rock-salt cadmium(II) telluride (space group Fm$\bar{3}$m, No. 225), -0.8% uniaxial strain along [001] | DFT (r2SCAN) | density 7.105 g cm⁻³ | average nearest-neighbor distance 3.018 Å | minimum distance from Te to its nearest neighbors 3.018 Å | longest Te bond length in the first coordination shell 3.048 Å | ⟨ε$_⊥$⟩ 0.208 % [expt.: unstrained CdTe (F-43m): density 5.86 g/cm³ (300 K)]
BaAl$_2$HfO$_6$ (space group R$\bar{3}$, No. 148) | DFT (r2SCAN) | density 5.418 g cm⁻³ | average nearest-neighbor distance 1.989 Å | unit cell dimension a 5.119 Å | lattice parameter c 18.87 Å | ⟨d⟩ from the Al site to its 3 NNs 1.890 Å
Cd3Hg3S2Te4 (space group P3m1) | DFT (PBEsol) | density 6.709 g cm⁻³ | average nearest-neighbor distance 2.676 Å | unit cell dimension a 4.447 Å | lattice parameter c 21.88 Å | Hg-site bond distance averaged over the first neighbor shell 2.720 Å
Li$_4$FeP$_2$ (space group Immm, No. 71) | DFT (PBEsol) | density 1.680 g cm⁻³ | average nearest-neighbor distance 2.342 Å | unit cell dimension a 3.994 Å | b 6.561 Å | lattice parameter c 10.98 Å | P-site bond distance averaged over the first neighbor shell 2.148 Å
Ba$_6$Mo$_2$N$_6$O (space group R$\bar{3}$, No. 148) | DFT (PBEsol) | density 5.747 g cm⁻³ | average nearest-neighbor distance 2.227 Å | unit cell dimension a 8.054 Å | lattice parameter c 17.22 Å | ⟨d⟩ from the Mo site to its 3 NNs 1.837 Å
MgSc$_3$Se (space group Cmcm, No. 63) | DFT (r2SCAN) | density 3.335 g cm⁻³ | average nearest-neighbor distance 2.720 Å | unit cell dimension a 3.700 Å | b 12.54 Å | lattice parameter c 10.23 Å | ⟨d⟩ from the Se site to its 6 NNs 2.622 Å
Ta5Cr3 (space group P4/mmm) | DFT (r2SCAN) | density 14.19 g cm⁻³ | average nearest-neighbor distance 2.659 Å | unit cell dimension a 3.117 Å | lattice parameter c 12.78 Å | ⟨d⟩ from the Cr site to its 8 NNs 2.671 Å
ditantalum pentoxide (space group Cmmm, No. 65), started as P2/m | DFT (PBEsol) | density 7.584 g cm⁻³ | average nearest-neighbor distance 1.936 Å | unit cell dimension a 3.845 Å | b 13.02 Å | lattice parameter c 3.866 Å | minimum distance from Ta to any other atom 1.903 Å [expt.: Ta2O5 (phase not stated): density 8.24 g/cm³]
CoPtPdNi (space group P2/m) | DFT (r2SCAN) | density 13.10 g cm⁻³ | average nearest-neighbor distance 2.601 Å | unit cell dimension a 4.532 Å | b 2.685 Å | lattice parameter c 4.689 Å | conventional unit-cell parameter β 111.3 deg
CrRuFe2 (space group P4/mmm) | DFT (PBEsol) (remark: doubtful) | density 9.661 g cm⁻³ | average nearest-neighbor distance 2.509 Å | unit cell dimension a 3.548 Å | lattice parameter c 3.615 Å | ⟨d⟩ from the Cr site to its 12 NNs 2.525 Å
CrSI (space group Pmmn) | rev-vdW-DF2 | density 4.629 g cm⁻³ | average nearest-neighbor distance 2.489 Å | unit cell dimension a 3.680 Å | b 4.680 Å | lattice parameter c 8.787 Å | ⟨d⟩ from the I site to its 2 NNs 2.702 Å
LaPtNiIn2 (space group P4/nmm) | DFT (PBEsol) | density 9.725 g cm⁻³ | average nearest-neighbor distance 2.733 Å | unit cell dimension a 4.519 Å | lattice parameter c 10.41 Å | ⟨d⟩ from the Ni site to its 4 NNs 2.513 Å
MgGa$_2$SSe$_3$ (space group P1, No. 1) | hybrid DFT (HSE06) | density 4.133 g cm⁻³ | average nearest-neighbor distance 2.370 Å | unit cell dimension a 5.681 Å | b 5.738 Å | lattice parameter c 6.659 Å | ⟨d⟩ from the Mg site to its 4 NNs 2.553 Å
La$_4$GeAsSe$_2$ (space group Imma, No. 74), Imma order with 62% unlike pairs | DFT (r2SCAN) | density 6.055 g cm⁻³ | average nearest-neighbor distance 3.062 Å | unit cell dimension a 8.742 Å | b 12.37 Å | lattice parameter c 8.738 Å
zinc tungsten oxide (space group P1, No. 1) | hybrid DFT (HSE06) | density 7.322 g cm⁻³ | average nearest-neighbor distance 1.834 Å | unit cell dimension a 6.804 Å | b 6.927 Å | lattice parameter c 7.618 Å [expt.: ZnWO4 (sanmartinite (wolframite type), P2/c): density 7.872 g/cm³ (298 K, X-ray density, X-ray diffraction)]
AuInTeSe (space group P4mm, No. 99) | DFT (PBEsol) | density 9.031 g cm⁻³ | average nearest-neighbor distance 2.761 Å | unit cell dimension a 4.086 Å | lattice parameter c 11.41 Å | ⟨d⟩ from the Te site to its 6 NNs 2.909 Å